Calculated properties

## Ta5Ru6Cu intermetallic [Immm], (001) face, 6.6 Å thick layer
r2SCAN+D3(BJ)+SOC results
density of states within about 0.2 eV of the Fermi level: 0.874 states/eV per atom

## Hf5Ga intermetallic [Cmmm], (010) face, 6.5 Å thick layer
r2SCAN meta-GGA results
density of states within about 0.2 eV of the Fermi level: 1.761 states/eV per atom

## Hf3Ru2Pd intermetallic [P4/mmm], (101) face, 12.1 Å thick layer
BEEF-vdW results
density of states within about 0.2 eV of the Fermi level: 0.705 states/eV per atom

## Ag3Zn3Ga2 intermetallic [C2/m], (010) face, 5.1 Å thick layer
DFT (PBEsol) results
density of states within about 0.2 eV of the Fermi level: 0.337 states/eV per atom

## BaMgAu [P4/nmm], (101) surface, 11.9 Å film
HSE06 hybrid DFT results
density of states within about 0.2 eV of the Fermi level: 0.683 states/eV per atom

## Ta2Mn [I4/mmm], (001) surface, 9.7 Å film
HSE06 hybrid DFT results
density of states within about 0.2 eV of the Fermi level: 0.630 states/eV per atom

## scandium antimonide ScSb [P6_3/mmc], (11-20) face, 6.1 Å thick layer
DFT (PBEsol) results
remark: doubtful
density of states within about 0.2 eV of the Fermi level: 0.556 states/eV per atom

## TaMo10 intermetallic [C2/m], (110) face, 8.3 Å thick layer
HSE06 hybrid DFT results
density of states within about 0.2 eV of the Fermi level: 0.669 states/eV per atom

## MgV2Ir3 intermetallic [P4/mmm]
r2SCAN+SOC results
density of states within about 0.2 eV of the Fermi level: 0.905 states/eV per atom

## AgCu9 intermetallic [P4/mmm], (110) face, 5.5 Å thick layer
r2SCAN meta-GGA results
remark: doubtful
density of states within about 0.2 eV of the Fermi level: 0.294 states/eV per atom

## Ca6Mg5Al intermetallic [Immm], (001) face, 8.2 Å thick layer
MVS results
density of states within about 0.2 eV of the Fermi level: 0.702 states/eV per atom

## Ta3Cu2Al3 intermetallic [P3m1]
DFT (PBEsol) results
density of states within about 0.2 eV of the Fermi level: 0.420 states/eV per atom
shear modulus (Hill average): 55.47 GPa
Young's modulus (Hill average): 146.3 GPa
elastic constant C11: 221.6 GPa
elastic constant C12: 130.6 GPa
elastic constant C13: 58.11 GPa

## gold bismuth arsenide AuBi2As, (11-20) slab, ~10 Å thick, indexed on the ordered crystal's axes, outermost Au replaced by Ni
DFT-LDA results
remark: doubtful
density of states within about 0.2 eV of the Fermi level: 0.609 states/eV per atom

## iridium silicide IrSi [P2_1/c], (010) face, 20.5 Å thick layer
r2SCAN meta-GGA results
density of states within about 0.2 eV of the Fermi level: 0.179 states/eV per atom

## TaNb2Al intermetallic [P4/mmm], (110) face, 11.9 Å thick layer
DFT (PBEsol) results
density of states within about 0.2 eV of the Fermi level: 0.940 states/eV per atom

## platinum vanadium telluride PtV2Te6 [C2/m], two-dimensional structure, 2L
HISS results
density of states within about 0.2 eV of the Fermi level: 0.216 states/eV per atom
spin polarisation near the Fermi level: 0.64 %
largest spin moment on one atom: 2.001 μB

## BaZnGa intermetallic [P6_3/mmc], (11-20) face, 10.9 Å thick layer
DFT (PBEsol) results
density of states within about 0.2 eV of the Fermi level: 0.937 states/eV per atom

## Y2SbTe(110) surface [P4/mmm], 9.2 Å thick layer
DFT (PBEsol) results
remark: doubtful
density of states within about 0.2 eV of the Fermi level: 0.380 states/eV per atom

## FeCo5Al6 [Cmmm], (010) surface, 6.0 Å film
WC results
density of states within about 0.2 eV of the Fermi level: 1.002 states/eV per atom
spin polarisation near the Fermi level: -47.43 %
largest spin moment on one atom: 1.801 μB

## hafnium molybdenum tin selenide HfMoSn2Se8 [C2/m], two-dimensional structure, 1L
rVV10 results
remark: not the ground state
density of states within about 0.2 eV of the Fermi level: 0.435 states/eV per atom
spin polarisation near the Fermi level: 35.58 %
largest spin moment on one atom: 1.198 μB

## CrB-type ZrSi(100) surface, 9.3 Å thick layer
AM05 results
density of states within about 0.2 eV of the Fermi level: 0.721 states/eV per atom

## Ti2NbCo3 intermetallic [Imma], (001) face, 17.6 Å thick layer
r2SCAN meta-GGA results
density of states within about 0.2 eV of the Fermi level: 0.759 states/eV per atom

## WSTe(001) surface [F-43m], 15.2 Å thick layer
HSE12s results
density of states within about 0.2 eV of the Fermi level: 0.530 states/eV per atom

## Ag3Cu7 intermetallic [P4mm], (110) face, 3.9 Å thick layer
r2SCAN+SOC results
remark: doubtful
density of states within about 0.2 eV of the Fermi level: 0.264 states/eV per atom

## iron germanide Fe2Ge [I4/mmm], (100) face, 7.6 Å thick layer
r2SCAN meta-GGA results
density of states within about 0.2 eV of the Fermi level: 0.525 states/eV per atom
spin polarisation near the Fermi level: -27.12 %
largest spin moment on one atom: 2.920 μB

## Cr2FeAl intermetallic [F-43m], (110) face, 8.0 Å thick layer
DFT (PBEsol) results
remark: doubtful
density of states within about 0.2 eV of the Fermi level: 0.875 states/eV per atom
spin polarisation near the Fermi level: -35.81 %
largest spin moment on one atom: 2.387 μB

## CoNiB [Fdd2], (010) surface, 9.2 Å film
DFT-LDA results
density of states within about 0.2 eV of the Fermi level: 1.009 states/eV per atom

## hafnium silicide HfSi2 [P6_222]
DFT-LDA results
density of states within about 0.2 eV of the Fermi level: 0.366 states/eV per atom

## Ta2WCu, (110) film, about 9 Å thick
rev-vdW-DF2 results
density of states within about 0.2 eV of the Fermi level: 0.826 states/eV per atom

## CaIrSn3 intermetallic [I4mm], (100) face, 9.5 Å thick layer
r2SCAN meta-GGA results
density of states within about 0.2 eV of the Fermi level: 0.478 states/eV per atom

## scandium zirconium nitride ScZr4N5, (110) slab, ~10 Å thick ({210} of the parent cubic lattice), outermost N replaced by P
HSE06 hybrid DFT results
density of states within about 0.2 eV of the Fermi level: 0.283 states/eV per atom

## V5Al intermetallic [Cmmm], (100) face, 4.3 Å thick layer
DFT-LDA results
density of states within about 0.2 eV of the Fermi level: 1.274 states/eV per atom